formula & space group & case & method & remark & result \\
\hline
3R-molybdenum disulfide & R3m, #160 & n-type conduction & r2SCAN + SOC & The undoped crystal's own electrons and holes change the coefficient by 10 μV/K or more up to 10¹⁸ per cm³ at 900 K, and the second set's often at heavier doping and lower temperature too. Those values hang on the gap, and on giving electrons and holes the same relaxation time. r2SCAN usually makes a gap too narrow. HSE06 gives these bands a gap of 1.41 eV & highest power factor over relaxation time (300 K) 32 ×10¹⁰ W/(m K² s); highest power factor over relaxation time (600 K) 74 ×10¹⁰ W/(m K² s); highest power factor over relaxation time (900 K) 110 ×10¹⁰ W/(m K² s) \\
magnesium metagermanate & P2_1/m, #11 & holes & r2SCAN + SOC & - & highest power factor over relaxation time (300 K) 23 ×10¹⁰ W/(m K² s); highest power factor over relaxation time (600 K) 32 ×10¹⁰ W/(m K² s); highest power factor over relaxation time (900 K) 33 ×10¹⁰ W/(m K² s) \\
alpha-lithium aluminum hexahydride & - & holes & HSE06 + SOC & - & highest power factor over relaxation time (300 K) 22 ×10¹⁰ W/(m K² s); highest power factor over relaxation time (600 K) 53 ×10¹⁰ W/(m K² s); highest power factor over relaxation time (900 K) 80 ×10¹⁰ W/(m K² s) \\
K2Cd2O3 & P2_1/c, #14 & holes & r2SCAN + SOC & The undoped crystal's own electrons and holes change the coefficient by 10 μV/K or more up to 10¹⁸ per cm³ at 900 K, and the second set's often at heavier doping and lower temperature too. Those values hang on the gap, and on giving electrons and holes the same relaxation time. r2SCAN usually makes a gap too narrow. HSE06 gives these bands a gap of 1.93 eV & highest power factor over relaxation time (300 K) 11 ×10¹⁰ W/(m K² s); highest power factor over relaxation time (600 K) 20 ×10¹⁰ W/(m K² s); highest power factor over relaxation time (900 K) 23 ×10¹⁰ W/(m K² s) \\
calcium stannate & Imma, #74 & holes & HSE06 + SOC & - & highest power factor over relaxation time (300 K) 24 ×10¹⁰ W/(m K² s); highest power factor over relaxation time (600 K) 44 ×10¹⁰ W/(m K² s); highest power factor over relaxation time (900 K) 49 ×10¹⁰ W/(m K² s) \\
BaGaAlSe4 & P4/nbm, #125 & n-type conduction & HSE06 + SOC & - & highest power factor over relaxation time (with a coefficient of at least 100 microvolt per K, 300 K) 2.5 ×10¹⁰ W/(m K² s); highest power factor over relaxation time (with a coefficient of at least 100 microvolt per K, 600 K) 7.1 ×10¹⁰ W/(m K² s); highest power factor over relaxation time (with a coefficient of at least 100 microvolt per K, 900 K) 18 ×10¹⁰ W/(m K² s) \\
ordered Sr0.5Ca0.5S & R-3m, #166 & holes & r2SCAN + SOC & - & highest power factor over relaxation time (with a coefficient of at least 100 microvolt per K, 300 K) 9.5 ×10¹⁰ W/(m K² s) \\
AlPS4 & I222 & holes & HSE06 + SOC & - & highest power factor over relaxation time (300 K) 11 ×10¹⁰ W/(m K² s); highest power factor over relaxation time (600 K) 24 ×10¹⁰ W/(m K² s); highest power factor over relaxation time (900 K) 31 ×10¹⁰ W/(m K² s) \\
Y2SnTe4 & C2/m, #12 & n-type conduction & r2SCAN + SOC & The undoped crystal's own electrons and holes change the coefficient by 10 μV/K or more up to 10¹⁸ per cm³ at 600 K and up to 10¹⁹ at 900 K, and the second set's often at heavier doping and lower temperature too. Those values hang on the gap, and on giving electrons and holes the same relaxation time. r2SCAN usually makes a gap too narrow. HSE06 gives these bands a gap of 0.77 eV & highest power factor over relaxation time (300 K) 14 ×10¹⁰ W/(m K² s); highest power factor over relaxation time (600 K) 34 ×10¹⁰ W/(m K² s); highest power factor over relaxation time (900 K) 53 ×10¹⁰ W/(m K² s) \\
Sr2Al2SiO7 & P21 & holes & r2SCAN + SOC & The holes are so heavy that they may hop rather than move in bands, which the calculation assumes & highest power factor over relaxation time (300 K) 8.7 ×10¹⁰ W/(m K² s); highest power factor over relaxation time (600 K) 9.6 ×10¹⁰ W/(m K² s); highest power factor over relaxation time (900 K) 9.3 ×10¹⁰ W/(m K² s) \\
copper(I) tetracyanoborate & P-43m, #215 & n-type conduction & r2SCAN + SOC & - & highest power factor over relaxation time (300 K) 24 ×10¹⁰ W/(m K² s); highest power factor over relaxation time (600 K) 39 ×10¹⁰ W/(m K² s); highest power factor over relaxation time (900 K) 44 ×10¹⁰ W/(m K² s) \\
SrCa2N2 & P-3m1, #164 & n-type conduction & HSE06 + SOC & - & highest power factor over relaxation time (300 K) 14 ×10¹⁰ W/(m K² s); highest power factor over relaxation time (600 K) 39 ×10¹⁰ W/(m K² s); highest power factor over relaxation time (900 K) 62 ×10¹⁰ W/(m K² s) \\